Computed values

compound; system; method; remark; result
short-circuited metal-insulator-metal stack (metal: Pt(111), insulator: wurtzite Al0.67Sc0.33N(0001)); 8 cation planes thick, ordered alloy with zigzag chains of the rarer cation, fcc Pt strained to fit the film, abrupt single-domain model, polarized from bottom to top, with one added H atom in the layer of cation plane 4 from the bottom, one per 55 Å², neutral cell, planes counted from the interface that the polarization points away from; r²SCAN+rVV10; not checked against measurements; "layer-resolved out-of-plane cation–anion polar shift (cation layer 7) 0.55 angstrom; layer-resolved out-of-plane cation–anion polar shift (cation layer 8) 0.60 angstrom"
short-circuited Ru/wz-AlN/Ru heterostructure with all layers (0001)-oriented; 16 cation planes thick, hcp Ru strained to fit the film, abrupt single-domain model, planes counted from the interface that the polarization points away from; r²SCAN+rVV10; not checked against measurements; "layer-resolved out-of-plane cation–anion polar shift (cation layer 7) 0.59 angstrom; layer-resolved out-of-plane cation–anion polar shift (cation layer 8) 0.59 angstrom; layer-resolved out-of-plane cation–anion polar shift (cation layer 9) 0.59 angstrom; layer-resolved out-of-plane cation–anion polar shift (cation layer 10) 0.59 angstrom; layer-resolved out-of-plane cation–anion polar shift (cation layer 11) 0.59 angstrom; layer-resolved out-of-plane cation–anion polar shift (cation layer 12) 0.59 angstrom"
a shorted capacitor of tetragonal (P4mm) PbTiO3 (001) between SrO-ended SrRuO3(001) electrodes; 17 cation planes thick, ending in TiO2, cubic perovskite SrRuO3 strained to fit the film, abrupt single-domain model, with Nb in place of all the outermost cations at its top interface, polarized away from the top interface, reached by spontaneous reversal from the opposite polarity, planes counted from the interface that the polarization points away from; r²SCAN+rVV10; not checked against measurements; "layer-resolved out-of-plane cation–anion polar shift (cation layer 7) 0.30 angstrom; layer-resolved out-of-plane cation–anion polar shift (cation layer 8) 0.41 angstrom; layer-resolved out-of-plane cation–anion polar shift (cation layer 9) 0.31 angstrom; layer-resolved out-of-plane cation–anion polar shift (cation layer 10) 0.40 angstrom; layer-resolved out-of-plane cation–anion polar shift (cation layer 11) 0.30 angstrom; layer-resolved out-of-plane cation–anion polar shift (cation layer 12) 0.39 angstrom"
a shorted capacitor of wurtzite AlN (0001) between Pt(111) electrodes; 8 cation planes thick, fcc Pt strained to fit the film, abrupt single-domain model, with 1/3 H added for each outermost cation at its top interface, polarized toward the top interface, planes counted from the interface that the polarization points away from; r²SCAN+rVV10; "not checked against measurements; an electrode reconstructed"; "layer-resolved out-of-plane cation–anion polar shift (cation layer 7) 0.59 angstrom; layer-resolved out-of-plane cation–anion polar shift (cation layer 8) 0.62 angstrom"